{"formula": "V4 W1 Zr1", "sg": "F-43m, cubic", "case": "neutral Zr vacancy defect (Va_Zr), 24-atom cell, μ_i = μ_i(pure element)", "xc": "r2SCAN", "formation energy E_f [eV]": 5.42}
{"formula": "InGaPAs", "sg": "P2", "case": "neutral P vacancy (site 1 of 2), 24-atom cell, from the pure elements", "xc": "HSE06", "remark": "doubtful: it includes the strain energy of another functional's geometry", "formation energy E_f [eV]": 2.82}
{"formula": "Ag1 Al1 Au1 Y1", "sg": "F-43m, cubic", "case": "neutral Y antisite on the Au site (Y_Au), 32-atom cell, μ_i = μ_i(pure element)", "xc": "PET-OMAD-S (machine-learned potential)", "formation energy E_f [eV]": 1.81}
{"formula": "Se5 Sr1 Y4", "sg": "R-3m, rhombohedral", "case": "neutral Y vacancy defect (v_Y) (site 1 of 2), 30-atom cell, μ_i = μ_i(pure element)", "xc": "PBEsol", "formation energy E_f [eV]": 1.16}
{"formula": "Bi3 Si1 Te4 Y8", "sg": "R-3m, rhombohedral", "case": "neutral Y vacancy defect (v_Y) (next to 3 Bi and 3 Te), 32-atom cell, μ_i = μ_i(pure element)", "xc": "HSE06", "remark": "doubtful: it includes the strain energy of another functional's geometry", "formation energy E_f [eV]": 1.64}
{"formula": "Au2 Cu4 Pd1 Sn5", "sg": "P3m1, trigonal", "case": "neutral Pd antisite on the Cu site (Pd_Cu) (site 3 of 4), 36-atom cell, μ_i = μ_i(pure element)", "xc": "HSE06", "remark": "doubtful: it includes the strain energy of another functional's geometry", "formation energy E_f [eV]": -0.54}
{"formula": "O1 Sc3 Sn1", "sg": "Pm-3m, cubic", "case": "neutral O vacancy defect (v_O), 35-atom cell, μ_i = μ_i(pure element)", "xc": "MACE-MPA-0 (machine-learned potential)", "formation energy E_f [eV]": 6.29}
{"formula": "As2 Cd1 Na4", "sg": "R-3m, rhombohedral", "case": "neutral Na vacancy defect (v_Na) (10-fold site), 28-atom cell, μ_i = μ_i(pure element)", "xc": "LDA", "remark": "doubtful: it includes the strain energy of another functional's geometry", "formation energy E_f [eV]": 1.85}
{"formula": "Hf1 Pd5 Zn1", "sg": "P4/mmm, tetragonal", "case": "neutral native Pd interstitial (Pd_i), 28-atom cell, μ_i = μ_i(pure element)", "xc": "rVV10+SOC", "remark": "doubtful: it includes the strain energy of another functional's geometry", "formation energy E_f [eV]": 0.55}
{"formula": "Cd3 Pb1 S1 Se3", "sg": "Pmm2, orthorhombic", "case": "neutral Pb antisite on the S site (Pb_S), 32-atom cell, μ_i = μ_i(pure element)", "xc": "r2SCAN", "formation energy E_f [eV]": 2.71}
{"formula": "spinel NiCo2S4", "case": "neutral S vacancy defect (v_S), 28-atom cell, μ_i = μ_i(pure element)", "xc": "SevenNet-l3i5 (machine-learned potential)", "formation energy E_f [eV]": 1.82}
{"formula": "Ag3 In1 La3", "sg": "P-1, triclinic", "case": "neutral interstitial B (B_i), 28-atom cell, μ_i = μ_i(pure element)", "xc": "r2SCAN", "formation energy E_f [eV]": 0.50}
{"formula": "As1 Ba2 F2 Sb1 Zn2", "sg": "P4mm, tetragonal", "case": "neutral Zn vacancy defect (v_Zn), 32-atom cell, μ_i = μ_i(pure element)", "xc": "HSE06", "remark": "doubtful: it includes the strain energy of another functional's geometry", "formation energy E_f [eV]": 1.84}
{"formula": "Ga7P3AsSb3", "sg": "Cm", "case": "neutral Ga vacancy (site 7 of 7), 42-atom cell, from the pure elements", "xc": "N12", "remark": "doubtful: it includes the strain energy of another functional's geometry", "formation energy E_f [eV]": 2.28}
{"formula": "Cd1 S3 Se1 Zn3", "sg": "Cm, monoclinic", "case": "neutral S antisite on the Se site (S_Se), 32-atom cell, μ_i = μ_i(pure element)", "xc": "r2SCAN+D3(BJ)-ATM", "formation energy E_f [eV]": -0.28}
{"formula": "Ga1 Ni1 Sc2", "sg": "P4/mmm, tetragonal", "case": "neutral Ni antisite on the Ga site (Ni_Ga), 32-atom cell, μ_i = μ_i(pure element)", "xc": "PBEsol", "formation energy E_f [eV]": 0.50}
{"formula": "Zr2FeAl3", "sg": "R-3m", "case": "neutral Al-on-Zr antisite, 24-atom cell, from the pure elements", "xc": "MACE-MPA-0 (machine-learned potential)", "formation energy E_f [eV]": 0.97}
{"formula": "Ni1 O4 Te1", "sg": "Imma, orthorhombic", "case": "neutral interstitial Li (Li_i), 24-atom cell, μ_i = μ_i(pure element)", "xc": "r2SCAN+rVV10", "remark": "not the ground state; doubtful: it includes the strain energy of another functional's geometry", "formation energy E_f [eV]": -3.00}
{"formula": "In6 Mg6 Sr1", "sg": "C2/m, monoclinic", "case": "neutral native In interstitial (In_i), 26-atom cell, μ_i = μ_i(pure element)", "xc": "r2SCAN", "remark": "doubtful", "formation energy E_f [eV]": 0.80}
{"formula": "As2 In5 P2 Sb1", "sg": "Cm, monoclinic", "case": "neutral In vacancy defect (v_In) (next to 2 As and 2 P), 30-atom cell, μ_i = μ_i(pure element)", "xc": "OFR2", "remark": "doubtful: it includes the strain energy of another functional's geometry", "formation energy E_f [eV]": 3.83}
{"formula": "Cu1 Mg1 Si1", "sg": "P31m, trigonal", "case": "neutral Cu antisite on the Si site (Cu_Si) (next to 6 Cu and 3 Mg), 27-atom cell, μ_i = μ_i(pure element)", "xc": "r2SCAN", "formation energy E_f [eV]": 0.04}
{"formula": "Al4 Ni1 Si2 Y2", "sg": "I4/mmm, tetragonal", "case": "neutral Y vacancy defect (v_Y), 36-atom cell, μ_i = μ_i(pure element)", "xc": "TM", "remark": "doubtful: it includes the strain energy of another functional's geometry", "formation energy E_f [eV]": 3.48}
{"formula": "Fe3 Ni4 Pt1", "sg": "Pmmm, orthorhombic", "case": "neutral Ni vacancy defect (v_Ni), 32-atom cell, μ_i = μ_i(pure element)", "xc": "PET-OMat-S (machine-learned potential)", "formation energy E_f [eV]": 1.72}
{"formula": "Hf1 N5 Ti3 V1", "sg": "Cm, monoclinic", "case": "neutral Ti vacancy defect (Va_Ti) (site 2 of 3), 30-atom cell, μ_i = μ_i(pure element)", "xc": "PBEsol", "formation energy E_f [eV]": 3.17}
{"formula": "Ag1 Ni5 Te8", "sg": "I-4m2, tetragonal", "case": "neutral Ni vacancy defect (v_Ni) (6-fold site), 28-atom cell, μ_i = μ_i(pure element)", "xc": "HSE06", "remark": "doubtful: it includes the strain energy of another functional's geometry", "formation energy E_f [eV]": 1.69}
{"formula": "Ga5AlN5As", "sg": "Cm", "case": "neutral As-on-Ga antisite (site 5 of 5), 36-atom cell, from the pure elements", "xc": "HSE06", "remark": "doubtful: it includes the strain energy of another functional's geometry", "formation energy E_f [eV]": 2.84}
{"formula": "Ti2Zr2MoC5", "sg": "R3m", "case": "neutral Zr-on-Mo antisite, 40-atom cell, from the pure elements", "xc": "r2SCAN+rVV10", "formation energy E_f [eV]": -1.82}
{"formula": "Pb6 S1 Se2 Te3", "sg": "P1, triclinic", "case": "neutral Pb vacancy defect (v_Pb) (next to 4 Se and 2 Te), 24-atom cell, μ_i = μ_i(pure element)", "xc": "PBEsol", "formation energy E_f [eV]": 2.00}
{"formula": "La2 P3 Pd4", "sg": "C2, monoclinic", "case": "neutral P antisite on the Pd site (P_Pd) (4-fold site), 36-atom cell, μ_i = μ_i(pure element)", "xc": "HSE06", "remark": "doubtful: it includes the strain energy of another functional's geometry", "formation energy E_f [eV]": 2.58}
{"formula": "TaNi9Si2", "sg": "P4/mmm", "case": "neutral Si-on-Ni antisite (site 3 of 4), 48-atom cell, from the pure elements", "xc": "r2SCAN", "formation energy E_f [eV]": 0.60}
{"formula": "Ag1 As2 Cu1 Sr2", "sg": "P-6m2, hexagonal", "case": "neutral Ag antisite on the Cu site (Ag_Cu), 24-atom cell, μ_i = μ_i(pure element)", "xc": "PBEsol", "formation energy E_f [eV]": -0.14}
{"formula": "ordered CaGa0.5Al0.5", "sg": "Cmcm, orthorhombic", "case": "neutral interstitial H (H_i), 32-atom cell, μ_i = μ_i(pure element)", "xc": "r2SCAN+D4", "formation energy E_f [eV]": -0.45}